Calculated properties

Formula  System  Functional  Si-H distance at the transition state (a bond that the reaction forms) [Å]
α-cristobalite SiO2(101) with 4.9 single silanols per nm²  etch step H(g) → H (on the site's own Si), with the surface's Si-C parted (the first reaction of H• near the Si-O back bond of (*CH2)2(*O)SiF; CH2 in place of two of the site's O neighbours), 1.63 nm² cell  r2SCAN+rVV10  1.66